First-principles data

Q: What does DFT (LDA) give for PdPt2NiSi4 (space group Pm)?
A: The density of states N(E) averaged over approximately EF ± 0.2 eV is 0.296 states/eV per atom.

Task: estimate the PBE+D3(BJ) result for WNbSe4 (space group P-6m2).
Answer: density of states N(E) averaged over approximately EF ± 0.2 eV 0.462 states/eV per atom